BEEF-vdW gives In2AlNAs2 (P-3m1) a ΔH_f of 0.17 eV per atom. mBEEF predicts that Tl2PbBr4 (C2/m, monoclinic) (-3.6% uniaxial strain along [100]) has a computed E_g (direct) of 2.696 eV. GW (G₀W₀@r2SCAN) predicts that InGaSSe (R3m, rhombohedral) has a computed E_g (direct) of 1.789 eV. HSE gives Mn2Au4Ag3 (C2/m) a computed bandgap energy of 0.00 eV. HSE12s predicts that hcp Al (P63/mmc) (+1.6% uniaxial strain along [0001], other dimensions held) has a density of states within about 0.2 eV of the Fermi energy of 0.367 states/eV per atom and an avg. Fermi velocity v_F of 16.64 10⁵ m/s. rVV10 gives Pb2GeBr6 (R-3m, rhombohedral) a length of lattice vector a of 4.303 angstrom, a length of lattice vector c of 56.49 angstrom, a theoretical density of 5.316 g/cm³ and a mean distance to the closest neighbouring atom of 3.013 angstrom. HSE gives BiNbO4 (Cmc21) (-0.75% biaxial strain in the (001) plane) a length of lattice vector a of 3.863 angstrom, a b-axis length of 15.04 angstrom, a length of lattice vector c of 5.695 angstrom, a theoretical density of 7.346 g/cm³, a mean distance to the closest neighbouring atom of 1.997 angstrom and a shortest O–neighbor distance in the first coordination shell of 1.830 angstrom. Experiment gives unstrained BiNbO4 (phase not stated) a density of 7.297 g/cm³ (from XRD lattice parameters). HSE predicts that Sc2AsSb (Imma) has a computed bandgap energy of 0.00 eV.